Calculated properties

Pb7STe6 (space group P-1), Al substituting for Pb (site 4 of 4), 1 in 14 | HSE06 | substitutional energy: 0.32 eV
Sc5Hf3N8 (space group R-3m, #166), P substitutional on N (PN) (next to 3 Hf and 3 Sc), 1 out of 16 | PET-OMat-S (machine-learned potential) | substitutional energy: 3.46 eV
NaAg2Cl3 (space group I4/mmm, #139), I substitutional on Cl (ICl) (next to 5 Ag and 1 Na), 1 out of 15 | PBEsol | substitutional energy: 0.37 eV
LiZrRhSn (space group F-43m, #216), Co substitutional on Rh (CoRh), 1 out of 8 | HSE06 (remark: doubtful: it includes the strain energy of another functional's geometry) | substitutional energy: 2.18 eV